| Compound | Space group | Case | Functional | Remark | Result |
|---|---|---|---|---|---|
| TaNbCo2Al4 | P-4m2 | - | PET-OMat-S (machine-learned potential) | - | bulk modulus K 127 GPa |
| In2Ga4AlAs7 | R3m, rhombohedral | - | PET-OMAD-S (machine-learned potential) | - | atomic volume 24.3 Å^3/atom |
| FeV2Si2 | P4/mbm, tetragonal | - | PBEsol+DMFT | - | maximum long-time d-shell magnetic moment in the paramagnetic phase 1.267 μ_B; largest instantaneous d-shell magnetic moment 2.016 μ_B |
| Os2O2BrCl3 | C2, monoclinic | - | BEEF-vdW | - | electronic DOS in a window of about ±0.2 eV centered on the Fermi energy 0.264 states/eV per atom |
| monoclinic tetrathiafulvalene (C6H4S4) | - | at 1 GPa | r2SCAN+rVV10 | doubtful | me* 1.19 m0 |
| 1T-PtS2 | - | +3% biaxial strain in the (10-10) plane, other dimensions held | LMBJ | - | me* 0.43 m0 |
| BiSbTe3 | R3m | - | DFT (LDA) | - | calculated minimum vertical band gap 0.183 eV |
| K2CdSiTe4 | Fmm2 | +2.25% biaxial strain in the (010) plane, other dimensions held | DFT-PBEsol | - | calculated minimum vertical band gap 0.751 eV |
| WC | P4/nmm, tetragonal | +0.75% biaxial strain in the (100) plane | PET-OMAD-S (machine-learned potential) | - | energy relative to the unstrained structure 2.099 meV/atom; average in-plane stress (tensile positive) 4.398 GPa |
| Sr3TiFe2O9 | P4/mmm, tetragonal | - | DFT-PBEsol | - | formation enthalpy -2.49 eV atom⁻¹ |
| WHfS2Te2 | P-3m1 | - | rev-vdW-DF2 | - | atomic volume 22.2 Å^3/atom |
| Cd5S2SeTe2 | I4mm | at 2 GPa | HSE03 | - | calculated band-gap energy 0.00 eV |